Computed values

| formula | case | functional | remark | result |
|---|---|---|---|---|
| NH2NH coadsorbed with EtCp on Rh(211) (EtCp preadsorbed at 1.7 nm⁻²) | 1.78 nm² surface supercell | RPBE//rev-vdW-DF2 | the same calculation in rev-vdW-DF2 missed its lab check on clean surfaces | energy of formation from NH3(g) and H2(g) 1.41 eV |
| NH2/Ru(10-15) with 1.8 acac nm⁻² preadsorbed | 1.69 nm² cell, acac: acetylacetonate | optB88-vdW//rev-vdW-DF2 | the same calculation in rev-vdW-DF2 missed its lab check on clean surfaces | energy of formation from NH3(g) and H2(g) -1.28 eV |
| H(ads) on Ir(211) predosed with F to 12.8 atoms per nm² | 1.09 nm² surface supercell | rev-vdW-DF2 | this method missed its lab check on clean surfaces | formation energy relative to H2(g) -0.28 eV; change in adsorption energy relative to the clean surface (positive = weaker binding) 0.49 eV |
| single Cl-for-O substitution in an amorphous oxide with cation composition In:Ga:Zn = 10:1:1 | O position with first-shell In at 2.01, 2.12, 2.14 Å in the undefected host, EF at the CB minimum, (1/2)Cl2 and (1/2)O2 as energy references | r2SCAN meta-GGA | a learned potential made the glass; not checked against measurements; one site in one model; includes a lasting rearrangement of the glass | E^f (q = +1) 0.64 eV |
| CH3C(CH2)NH* on Hf/N-terminated HfN(100) | - | RPBE//rev-vdW-DF2 | the same calculation in rev-vdW-DF2 missed its lab check | E_f [CH4(g)/NH3(g)/H2(g) reference] 2.48 eV |
| O interstitial at the a-SiO2/a-InGaZnO4 interface, structural model 2 | 4.0 Å into the amorphous InGaZnO4 from interface 2, bonded to 2 In + 1 Zn at charge +2, bonded to 2 In + 1 Zn at charge -2, Fermi level at the VBM of amorphous InGaZnO4, against O2 molecules | r2SCAN meta-GGA | one site in one model; the defect moves or rebonds away from this site; not checked against measurements | defect formation energy E_f for q = +1 0.02 eV; defect formation energy E_f for q = 0 0.28 eV |
| SiHI2/N(CH3)2-covered tetragonal WSi2(112) (Si-terminated, 4.0 N(CH3)2/nm²) | 1.24 nm² surface supercell | rev-vdW-DF2 | this method missed its lab check on clean surfaces | E_f [HI(g)/SiH4(g)/H2(g) reference] -1.64 eV |
| AlH(CH3) adsorbed on Al-terminated Al3Ti(110) precovered with 17.9 Ti per nm² | 1.4 nm² cell | optB88-vdW//rev-vdW-DF2 | the same calculation in rev-vdW-DF2 missed its lab check on clean surfaces; the program warned about an electronic state | formation energy relative to Al(s) and CH4(g) -2.32 eV; change in adsorption energy relative to the clean surface (positive = weaker binding) -2.06 eV |
| C on Si's site near the interface of nitrided SiO2 on the polar faces of 4H-SiC | 1.1 Å into the 4H-SiC from interface 2, the C face, (000-1), of 4H-SiC against nitrided SiO2, at a site bonded to 2 C + 2 N, Fermi level at the VBM of 4H-SiC, against graphite and Si | r2SCAN meta-GGA | one site in one model; not checked against measurements | defect formation energy E_f for q = -1 6.27 eV; defect formation energy E_f for q = -2 8.29 eV; defect formation energy E_f for q = -3 11.79 eV |
| O vacancy near the amorphous La2O3/amorphous SiO2 interface | at a depth of 1.6 Å in amorphous SiO2 from interface 1, 2-fold coordinated by Si, EF = E_VBM of a-La2O3, relative to molecular O2 | HISS | one site in one model; a nearby site is lower; a lower state of another sort isn't counted; not checked against measurements | defect formation energy E_f for q = +1 4.78 eV |
| CHCHCCHCCHCH adsorbed on Al/Cu-terminated η2-CuAl(001) (axes b < c < a) | - | r2SCAN+rVV10//rev-vdW-DF2 | the same calculation in rev-vdW-DF2 missed its lab check | energy of formation from CH4(g) and H2(g) 9.49 eV |
| Rh(PF3) adsorbed on the Al(CH3)-precovered (4.0 nm⁻²), Al/Rh-terminated RhAl(110) surface | 1.01 nm² surface supercell | RPBE//rev-vdW-DF2 | the same calculation in rev-vdW-DF2 missed its lab check on clean surfaces | formation energy (reference phases: Rh(s), HF(g), PH3(g), H2(g)) -2.44 eV; change in adsorption energy relative to the clean surface (positive = weaker binding) -0.92 eV |
| CHNH adsorbate on Ni2Al3(10-11), Al-terminated | - | r2SCAN+rVV10//rev-vdW-DF2 | the same calculation in rev-vdW-DF2 missed its lab check | E_f [CH4(g)/NH3(g)/H2(g) reference] 0.19 eV |
| interstitial oxygen in amorphous gallium zinc oxide (Ga:Zn = 1:2) | mean over sites, EF = E_CBM, vs. ½O2 | DD-PBE0 | a learned potential made the glass; not checked against measurements, and a related check on crystals missed | E^f (q = 0) 0.79 eV; E^f (q = -2) -2.91 eV |
| CH3CH(CH2)OH_ads on platinum (111) | - | r2SCAN+rVV10//rev-vdW-DF2 | the same calculation in rev-vdW-DF2 missed its lab check | E_f [CH4(g)/H2O(g)/H2(g) reference] 1.75 eV |
| nitrogen on the oxygen site near the Al2O3/Al0.25Ga0.75N(0001) interface | 2.8 Å into the amorphous Al2O3 from interface 1, the Ga face, (0001), of Al0.25Ga0.75N against Al2O3, at a site bonded to 4 Al, Fermi level at the VBM of Al0.25Ga0.75N, against N2 molecules and O2 molecules | HISS | one site in one model; includes a wider rearrangement of the stack; its depth differs with its charge; not checked against measurements | defect formation energy E_f for q = +1 3.18 eV |
| interstitial H atom in the vicinity of the a-La2O3/a-HfO2 interface | depth 2.6 Å in a-HfO2 from interface 1, 1 O bonds at charge +1, 1 Hf + 2 La bonds at charge -1, Fermi level at the a-La2O3 valence-band maximum, referenced to H2 molecules | HISS | one site in one model; the H stays a proton, with its electrons on the stack's own atoms; a charge may be bound only by the small cell; not checked against measurements | defect formation energy E_f for q = 0 1.80 eV |
| CH3CH(CH3)NCHCNC(CH3)CH3* on Co/Si-terminated CoSi2(110) | - | rev-vdW-DF2 | this method missed its lab check | E_f [CH4(g)/NH3(g)/H2(g) reference] 6.34 eV |